DFT results

crystal, space group, case, theory, remark, result
Cr/1H-WS2 free-standing monolayer with a four-S vacancy cluster made of two adjacent empty columns (one Cr atom), -, -, RPBE on r2SCAN+rVV10 geometries, the same calculation in r2SCAN+rVV10 missed its lab check, "depth of the deepest binding site below the free-atom energy (positive if bound) 2.28 eV; most favorable site energy, adatom on the perfect sheet as reference -1.74 eV"
substitutional defect Te_S in an unsupported 1T-PtS2 sheet one monolayer thick, -, -, hybrid DFT (HSE06), the defect holds the carrier little better than the perfect sheet does; such values missed their lab check, (0/-) thermodynamic transition level above the valence band edge 2.86 eV; (0/-) thermodynamic transition level below the conduction band edge -0.17 eV; vacuum-aligned ε(0/-1) -4.16 eV
tBuNHNH2 adsorbed on α-cristobalite SiO2(101) with 4.9 single silanols per nm², -, "coverage 0.61 per nm², intact", r2SCAN+rVV10, -, "E_def,surf 0.33 eV; E_def(adsorbate) 0.07 eV; interaction energy between the distorted adsorbate and distorted surface -1.46 eV; ΔEc,nl on adsorption (nonlocal dispersion term) -0.23 eV"
the reaction SiCl4* → SiCl3* + Cl* on Co/Si-terminated CoSi2(110), -, -, rev-vdW-DF2, the saddle is mainly another motion than the bond's breaking, d(Si–Cl) at the transition state for the bond being cleaved 2.06 Å; magnitude of the imaginary frequency at the transition state in the rigid-slab approximation 98 1/cm; net Bader charge on the adsorbate in the activated complex -0.22 e; ZPE difference between transition state and initial state -0.02 eV
surface-hydroxylated m-HfO2(-111) (2.3 OH_t and 2.3 OH_br per nm²), -, "surface O atom (bonded to 3 Hf, and to O of the adsorbate; 1.3 Å below the adsorbate-free surface's top heavy atom) beside adsorbed atomic O, coverage 0.76 per nm²", HSE06 ΔSCF on r2SCAN+rVV10 geometries, "its lab check passed, but had no case like this; less sure, as electrons probably drifted into a level that the hole pulls down", O 1s XPS binding energy referred to the vacuum level of the surface before adsorption and calibrated to a single measured peak 537.60 eV; oxygen 1s core-electron binding energy shift (ΔCEBE) from the same level in the substrate 2.41 eV
monoclinic CoSb2, P21/c, "r2SCAN structure, axes b < a < c", HSE06 + Boltzmann transport with a constant relaxation time, the same calculation in r2SCAN missed its lab check on Hall coefficients for a constant mean free path; a component's sign depends on the scattering that is assumed, direction-averaged ordinary low-field Hall coefficient RH at 295 K (negative for electrons) 71.5 ×10⁻¹⁰ m³/C
"amorphous Si3N4 film surface with NH2 and NH site densities of 4.3 and 4.3 nm⁻², respectively", -, "reaction N-H* + Zr(NMe2)4 → N-Zr(NMe2)3* + HNMe2 (Zr(NMe2)4 = tetrakis(dimethylamido)zirconium), 1.16 nm² cell", r2SCAN+rVV10, this method missed its lab check on barriers; crowded by its periodic images; its edge-sharing tetrahedra may be unusually reactive; one patch of a glass that a learned potential made; the slab has a lower form, barrier height measured from the adsorbed state 0.25 eV; transition-state energy relative to the separated reactants -0.96 eV
hydrogen-covered germanium (110) surface, -, "reaction SiH2(g) + H* → SiH3* (insertion in a surface bond) at a surface Ge atom, 1.36 nm² cell", HSE06-D3(BJ)//r2SCAN+rVV10, not checked against measurements; a structure isn't fully relaxed, E(product) − E(separated reactants) -3.09 eV
the reaction Ru(hfac)2(CO)2* → Ru(hfac)2(CO)* + CO* on Ru(0001), -, hfac: hexafluoroacetylacetonate, r2SCAN+rVV10//rev-vdW-DF2, the same calculation in rev-vdW-DF2 missed its lab check, barrier height from the adsorbed reactant to the transition state 0.48 eV; saddle-point energy with respect to the gaseous reactant -3.97 eV
(O2)_i in low-density a-InGaZnO4 (ρ = 4.75 g cm⁻³), -, "at a site beside a void where it rests at charge 0 as a triplet O2 molecule, with O bonded to no metal, and O bonded to no metal", hybrid DFT (HSE06), "a learned potential made the glass; not checked against measurements, and a related check on crystals missed; one site in one model; includes a lasting rearrangement of the glass", effective Hubbard correlation energy U of the defect 0.89 eV
"gallium zinc oxide (amorphous, 1 Ga per 2 Zn)", -, "O atom (bonded to 2 Ga and 2 Zn at 1.85 to 2.17 Å), defect-free, quenched sample 2", r2SCAN with semicore states, such values missed their lab check; a learned potential made the glass, NQCC C_Q for ¹⁷O -2.76 MHz
hydrogen-passivated Si(100)-2×1 surface with one H bonded to each dimer Si atom, -, "reaction Si-H* + SiH3(NSi2H6) → Si-SiH3* + disilazane (ligand exchange on a hydrogen-ended surface), 1.18 nm² cell", r2SCAN+rVV10, not checked against measurements, pre-reaction adsorption energy (negative = energetically favorable) -0.44 eV; E(separated products) − E(separated reactants) 0.24 eV; ΔE_rxn from separated reactants to products still adsorbed on the surface -0.05 eV; desorption energy of the gaseous byproduct 0.29 eV
an adlayer of NH3 on Al-terminated RuAl(100), -, 1.07 nm² cell, rev-vdW-DF2, not checked against measurements; at best metastable in rev-vdW-DF2; the program warned about an electronic state, mean adsorption energy per adsorbate at 8.4 per nm² (negative values mean binding) -0.55 eV
"*SiH2F → *SiH2 + *F on t-MoSi2(112) (tetragonal phase, Si-terminated)", -, -, RPBE//rev-vdW-DF2, not checked against measurements, "reaction energy E_rxn, non-interacting separate adsorbates -0.30 eV"
N out-diffusion at the Al/Ni-terminated NiAl(110) surface, -, "1.4 N atoms/nm², from its most stable site 2.15 to 4.3 Å deep to that up to 2.15 Å deep", rev-vdW-DF2, not checked against measurements, zero-point-exclusive overall barrier height 0.44 eV; change in the energy barrier on including zero-point energy -0.02 eV; rate prefactor ν at 300 °C 6.8e+12 s⁻¹
bare TiN(100), -, "tetrakis(dimethylamido)hafnium adsorbed on a full inhibitor layer of trimethoxy(propyl)silane (bound by Si(nPr)(OMe)3 → SiC5H13O2* + CH3O*; 1.7 per nm²), less one molecule per cell,, 1.78 nm² cell", optB88-vdW//r2SCAN+rVV10, not checked against measurements; its electronic state is in doubt, non-dissociative adsorption energy (negative if bound) -1.28 eV
tetragonal TiPt8, #139, -, r2SCAN with spin–orbit coupling, not checked against measurements, electron-phonon mass enhancement parameter λ 0.354; λtr (∥ a) 0.368; transport electron-phonon coupling constant λtr along c 0.374; logarithmically averaged phonon energy ħω_log 12.7 meV
second intermediate in the aqueous cleavage of the Ga-O bond of [Ga(OH)3-OSi(OH)3]⁻ (a cluster model of a silicate of Ga) by HF2⁻, -, "3 further explicit waters, etchant at 1 mol/L, a path on which the metal first binds the new group; at this point: with the bond whole and a new group other than water on the metal", B3LYP-D4/C-PCM, continuum solvation is poor at so high a charge, r(Ga–O_leaving) 1.904 Å
an antiparallel bilayer of HfS2 on GaS in AbbA BaC stacking, -, "sites lettered from the bottom, anions in capitals, strained to a common lattice", DFT (LDA), not checked against measurements, valence band edge Ev relative to the vacuum above the top surface -6.276 eV; conduction band edge with respect to the vacuum level above the slab -5.473 eV
Cu on Ga's site with added H near the interface of amorphous Al2O3 on amorphous InGaZnO4, -, 1.9 Å into the amorphous InGaZnO4 from interface 1, DFT (r2SCAN), one site in one model; shallow levels aren't counted, stable charge state at the a-InGaZnO4 VBM 1 e; defect charge state with the Fermi level at the conduction band edge of amorphous InGaZnO4 0.00 e
loss of neutral AsH3 from WCl5(AsH3)⁻ to form WCl5⁻ in the gas phase, -, -, ωB97M-V//ωB97X-D3(BJ), not checked against measurements; far from the other functionals, reaction energy for dissociation at 0 K 0.43 eV
Σ31 (7-32)[11-2] symmetric tilt grain boundary in bcc Ta, -, -, DFT (PBEsol), not checked against measurements, interfacial work of separation 4.62 J/m²
wurtzite AlN co-doped with Be (12.5% of cation sites) and Ti (12.5% of cation sites), -, "stress-free, one quasi-random Al36Be6Ti6N48 cell, single domain", DFT (r2SCAN), the same calculation in r2SCAN+rVV10 missed its lab check, "piezoelectric charge coefficient (d33) 10.1 pm/V; piezoelectric charge coefficient (d31) -3.5 pm/V; piezoelectric charge coefficient (d15) -1.4 pm/V; effective thin-film piezoelectric constant d33,f, clamped in plane, along c 7.17 pm/V"
pristine W(110), -, "O atom (bonded to N, and to W of the surface) of intact adsorbed NO, coverage 0.88 per nm²", r2SCAN on r2SCAN+rVV10 geometries, "at best metastable, as a reacted form is lower", "initial-state Bader charge of O (no core hole) -0.65 e; O Bader charge (core-hole state, incl. hole charge) -0.47 e; Bader electron gain ΔN of the adsorbate in response to core ionization (overestimates the transferred charge) 0.78"
splitting of surface-bound SiH into hydrogen and silicon adatoms on the (111) face of rhodium already carrying 7.0 SiCl per square nanometer, -, 1.01 nm² cell, rev-vdW-DF2, not checked against measurements, "reaction energy E_rxn, non-interacting separate adsorbates 0.03 eV"
unimolecular decomposition of GeCl2(g) to GeCl(g) and Cl(g), -, -, B2GP-PLYP-D3(BJ)//ωB97X-D3(BJ), not checked against measurements, ΔE_diss(0 K) 4.04 eV
the reaction COH* → OH* + C* on Si-terminated IrSi(011) (axes b < a < c), -, -, rev-vdW-DF2, not checked against measurements, "reaction energy E_rxn, non-interacting separate adsorbates -0.27 eV"
La-doped wurtzite Al0.67Sc0.33N with La on 16.7% of cation sites, -, "(0001) film at -2% biaxial strain, one quasi-random Al24Sc16La8N48 cell, uniform polarization reversal through the layered hexagonal structure", r2SCAN+rVV10, -, transition-state volume per cation 24.34 Å3; lattice parameter ratio c/a of the transition-state structure 1.497; theoretical band gap (at the transition state) 1.83 eV
"gallium zinc oxide (amorphous, 1 Ga per 5 Zn)", -, "Zn atom (bonded to 4 O at 1.94 to 2.08 Å), defect-free, quenched sample 1", r2SCAN with semicore states, such values missed their lab check; a learned potential made the glass, ⁶⁷Zn C_Q 13.2 MHz
"EtOH adsorbed on fluorinated anatase TiO2(101), with 5.2 terminal F and 5.2 bridging F per nm²", -, "coverage 0.86 per nm², intact", r2SCAN+rVV10, -, "closest bonding distance of adsorbate O to surface Ti 2.16 Å; length of the shortest O-H···F H-bond, measured from the adsorbate H atom to the acceptor 1.77 Å; largest change in C–O bond distance upon adsorption 0.032 Å; largest change in O–H bond distance upon adsorption 0.016 Å; largest change in C–H bond distance upon adsorption -0.011 Å"
orthorhombic Ni3Sn, #59, with the a axis shorter than b, RPBE, -, lattice parameter a 4.3139 Å; lattice parameter b 5.3911 Å; lattice parameter c 4.5991 Å
the reaction cyclo[CH2CH2CH2CHCH]* → cyclo[CH2CH2CHCHCH]* + H* on Ni-terminated δ-Ni2Si(100) (axes b < a < c), -, -, optB88-vdW//rev-vdW-DF2, not checked against measurements, "reaction energy E_rxn, non-interacting separate adsorbates 0.47 eV"